First-principles data

Q: What does optB88-vdW on rev-vdW-DF2 geometries give for an ordered monolayer of the carboxylic acid C12H25NO2 (R-COOH → RCOO* + H*, R = 11-aminoundecyl, H* on a surface anion) on bare TiO2(110) in the rutile structure (grafting density 2.61 molecules/nm², 1 per simulation cell) (remark: not checked against measurements; sensitive to the slab's thickness)?
A: The reaction energy per molecule (from the uncoated surface and the gas, negative if favourable) is -3.09 eV.

Task: estimate the r2SCAN with semicore states result for an In atom (bonded to 5 O at 2.05 to 2.24 Å) in amorphous multicomponent oxide with In, Ga and Zn cations in a mole ratio of 3:1:1 (pristine, quenched model 7) (remark: such values missed their lab check, which had only other elements; a learned potential made the glass).
Answer: quadrupole coupling C_Q of ¹¹⁵In 310 MHz

Task: estimate the transition-state theory on ωB97M-V//r2SCAN+rVV10 result for the ligand transfer F* + SiCl3(CH3) → Cl* + SiFCl2(CH3), which hands Cl to a top Hf atom (originally bonded to 6 F) on (100) surface of HfF4 (1.52 nm² slab cell) (remark: r2SCAN+rVV10 missed its lab check on barriers).
Answer: log10 of the rate of crossing the barrier in s⁻¹ (from the gas at 1 Torr, per free site, 150 °C) -2.0, log10 of the rate of crossing the barrier in s⁻¹ (from the gas at 1 Torr, per free site, 250 °C) -1.6, log10 of the rate of crossing the barrier in s⁻¹ (from the gas at 1 Torr, per free site, 350 °C) -1.4, log10 of the rate constant of crossing the barrier in s⁻¹ (from the adsorbed state, 150 °C) 1.5, log10 of the rate constant of crossing the barrier in s⁻¹ (from the adsorbed state, 250 °C) 3.5 and log10 of the rate constant of crossing the barrier in s⁻¹ (from the adsorbed state, 350 °C) 4.8

Task: estimate the RPBE ΔSCF on r2SCAN+rVV10 geometries result for a surface Ru atom (bonded to 9 Ru, and to Ni of the adsorbate; level with the adsorbate-free surface's top heavy atom; one of 2 alike) beside intact adsorbed NiCp2 on clean (0001) surface of ruthenium (surface coverage 0.99 nm⁻²) (remark: its lab check passed, but had no case like this; partly dissociated, with a bond stretched by over 18%).
Answer: core-level Ru 3d5/2 binding energy (from the Fermi level, calibrated to one measured line) 279.70 eV and core-level Ru 3d5/2 binding-energy shift (relative to the substrate's own line) -0.29 eV

Task: estimate the rev-vdW-DF2 result for the band of the symmetric N-C stretch of CH3 bonded to N (4 modes per cell) at the reacting site after the step Hf(NMe2)4 → Hf(NMe2)3* + NMe2* on clean GaN(10-10) (1.0 nm² per periodic cell) (remark: not checked against measurements; the product may have lower forms).
Answer: infrared intensity (per cell, field normal to the surface) 50 km/mol

Q: What does transition-state theory on PBEsol with r2SCAN+rVV10's prefactor give for a single Hf adatom at a B step (with a triangular microfacet) of Al(111) (remark: the same calculation in r2SCAN+rVV10 missed its lab check on barriers; the adatom is metastable, as it's lower once it enters or rearranges the surface; the prefactor is assumed, and may be tenfold off; only a scale, as the barrier is under 3 kT)?
A: The rate per path of hopping along the step's foot (400 °C) is 1.1e+11 s⁻¹.

Task: estimate the r2SCAN+rVV10 with HSE06 band edges result for vanadium at the Sb position in orthorhombic antimony trisulfide (Wyckoff position 4c, coordinated by 5 S at an average distance of 2.70 Å) (remark: this method missed its lab check on levels).
Answer: zero phonon line (electron capture at charge +1) 1.07 eV, relaxation energy (electron capture at charge +1) 0.54 eV, mean phonon energy (electron capture at charge +1) 30 meV, lower bound on the Huang Rhys factor (electron capture at charge +1) 17.8, classical barrier to nonradiative capture (electron capture at charge +1) 0.13 eV and emission width at 300 K (electron capture at charge +1) 0.41 eV

Q: What does HSE06 on r2SCAN geometries give for an O atom (bonded to 1 In, 1 Ga and 1 Zn; 2.85 Å from the defect) at an O vacancy (charge 0; the missing O was bonded to 1 In, 1 Ga and 1 Zn; nearest metals Ga at 1.6 Å, Zn at 1.6 Å, In at 1.9 Å, Ga at 3.5 Å and Ga at 3.6 Å) in a-InGaZnO4 model prepared by cooling at 3 K/ps (remark: such values missed their lab check; a learned potential made the glass)?
A: The quadrupole coupling C_Q of ¹⁷O is 5.50 MHz.

Q: What does r2SCAN+rVV10 give for interstitial Mn inside the layer in free-standing monolayer 2H-MoSe2 (remark: the same atoms are lower as another defect; such values missed their lab check)?
A: The transition level above valence band (+1/0) is 0.47 eV, the transition level below conduction band (+1/0) is 1.10 eV, the transition level relative to the vacuum level (+1/0) is -5.11 eV, the transition level above valence band (0/-1) is 1.61 eV, the transition level below conduction band (0/-1) is -0.04 eV and the transition level relative to the vacuum level (0/-1) is -3.97 eV.

Task: estimate the G0W0@ωB97X-D3(BJ)//ωB97X-D3(BJ) result for gaseous Ir(O)H (name: hydridooxoiridium) (remark: not checked against measurements).
Answer: binding energy of occupied level 13 (counted from the highest, with levels of like energy grouped) 28.4 eV and binding energy of occupied level 14 (counted from the highest, with levels of like energy grouped) 30.0 eV

Task: estimate the r²SCAN result for Cl diffusion along the Ir(111)/Si-terminated 3C-SiC(111) coincidence interface (4:3 lattice match, 30° rotation, strains of 1.9% and 1.9% in SiC) (remark: this method missed its lab check; an idealized interface).
Answer: activation energy including any defect formation (along [-101]) 3.67 eV, activation energy including any defect formation (along [1-21]) 3.67 eV, activation energy in the easiest direction minus the bulk's 0.48 eV and activation energy in the easiest direction minus the bulk's, plus the segregation energy -1.89 eV

Task: estimate the PBEsol ΔSCF on r2SCAN geometries result for an O–Ge defect pair (OC–GeSi) in 4H-silicon carbide (4H polytype, charge +2, on the C site with 4 Si at 1.88 to 1.90 Å and the Si site with 4 C at 1.89 to 1.90 Å, atom: C with 3 Si at 1.88 to 1.92 Å and 1 Ge at 1.90 Å, 1.9 Å from the defect) (remark: such values missed their lab check).
Answer: core-level C 1s binding-energy shift (relative to the same site in the perfect crystal) 1.09 eV and core-level C 1s binding-energy shift (relative to the mean over C's sites in the perfect crystal) 1.12 eV

Task: estimate the r2SCAN with semicore states result for an In atom (bonded to 5 O at 2.08 to 2.19 Å) in amorphous indium-zinc oxide (2:1 In:Zn) (pristine, quenched model 3) (remark: such values missed their lab check, which had only other elements; a learned potential made the glass).
Answer: quadrupole coupling C_Q of ¹¹⁵In 146 MHz

Task: estimate the PBEsol + defect scattering theory result for interstitial N next to a vacancy of Ca in Al4Ca [I4/mmm] (remark: not checked against measurements; probably only metastable against splitting into two defects).
Answer: residual resistivity in the dilute limit (averaged over directions) 34.8 μΩ cm per at.%

Q: What does HSE06-D3(BJ)//r2SCAN+rVV10 give for the reaction NH3(g) + C2H5* → NH2* + C2H6(g) (exchange with a surface group; the molecule's H atom bonds to the surface group's C atom, and the rest of the molecule stays on the surface) at a surface Al atom on otherwise clean AlN(10-10) (an adjacent N capped with H, A_cell = 1.23 nm²) (remark: not checked against measurements)?
A: The adsorption energy before reaction (negative if bound) is -2.04 eV, the reaction energy (from the separated reactants to the separated products) is -0.98 eV, the reaction energy (from the separated reactants to the adsorbed products, before desorption) is -1.50 eV and the desorption energy of the gaseous product is 0.52 eV.

Q: What does RPBE on r2SCAN+rVV10 geometries give for one Cs atom on free-standing monolayer 1T-ZrS2 with one S vacancy in the upper face (remark: not checked against measurements)?
A: The barrier to pass through the sheet from where it lands (from above) is 5.19 eV and the barrier to pass through the sheet from where it lands (from below) is 5.31 eV.

Task: estimate the r2SCAN+rVV10 result for the reaction Br(g) → Br(surface) on clean ZrN(100) surface after uptake of 1.2 Br atoms/nm² (0.84 nm² slab cell) (remark: not checked against measurements).
Answer: mean reaction energy (from zero up to this coverage) -4.40 eV

Task: estimate the RPBE//rev-vdW-DF2 result for the reaction HCOOH* → HCOO* + H* on Ir(111) precovered with 1.9 hfac per nm² (1.61 nm² cell, hfac: hexafluoroacetylacetonate).
Answer: reverse activation barrier from the separately adsorbed products 0.80 eV

Task: estimate the ωB97M-V//ωB97X-D3(BJ) result for SiCl(CH3)3 + NH2 → SiCl(CH2)(CH3)2 + NH3 (abstraction, gas phase).
Answer: Eckart tunneling factor at the highest transition state (100 °C) 9.8, Eckart tunneling factor at the highest transition state (200 °C) 3.9, Eckart tunneling factor at the highest transition state (300 °C) 2.5 and Eckart tunneling factor at the highest transition state (400 °C) 2

Task: estimate the PBEsol result for diffusion of the pair of substitutional W and a vacancy on Ti sites along the (011) twin boundary in C54 TiSi2 (with a the shortest axis and c the longest) (remark: not checked against measurements).
Answer: segregation energy from the same defect in bulk TiSi2 (negative if bound) -0.28 eV

Task: estimate the RPBE ΔSCF on r2SCAN+rVV10 geometries result for an F atom (bonded to Si of the surface) of reacted hexafluorobutadiene (split into C4F5 (on Co and Si) and F (on Si)) on CoSi2(111) (bare, Si-Co-Si termination) (surface coverage 0.91 nm⁻²) (remark: not checked against measurements; other products may be lower).
Answer: core-level F 1s binding-energy shift (relative to F bonded to C in gaseous C4F6, F-C 1.35 Å, after adding the adsorbate-free surface's work function) -3.96 eV

Task: estimate the r²SCAN result for substitutional Cl on the Si site at the Si-terminated NiSi2(111)/Ta-terminated WC-type TaN(0001) coincidence interface (Si replaced by a solute atom 1.4 Å from the interface, coverage one solute per 0.88 nm², 7 and 12 surface cells matched, relative rotation 10.9°, TaN strained -1% and -1%) (remark: not checked against measurements; an idealized interface, with no sites tried inside the TaN; the solute relaxes over 1 Å off that site).
Answer: segregation energy from a substitutional site in bulk NiSi2 (negative if bound) -0.58 eV

Q: What does HSE06 on r2SCAN geometries give for an O atom (bonded to 1 In and 3 Zn; 3.96 Å from the defect) at interstitial H (charge -1; as a hydroxyl; nearest metals Zn at 2.3 Å, Zn at 2.4 Å, In at 2.8 Å, Zn at 3.0 Å and In at 3.0 Å) in amorphous indium-zinc oxide (1:2 In:Zn) (remark: such values missed their lab check; a learned potential made the glass; it may ionize in a larger cell; metals trap two of the electrons, and in HSE06 such forms are almost never as stable as charge +1)?
A: The quadrupole coupling C_Q of ¹⁷O is -1.46 MHz.

Q: What does HISS give for a vacancy of O next to a vacancy of O in monoclinic HfO2 [P21/c] (on the O site with 4 Hf neighbours at a mean 2.20 Å and the O site with 3 Hf neighbours at a mean 2.08 Å, net spin 1 μB at charge +1 and 0 μB at charge 0) (remark: such values missed their lab check)?
A: The vertical emission energy if radiative (electron capture at charge +1) is 0.97 eV and the vertical photoionization energy (electron release from charge 0) is 2.61 eV.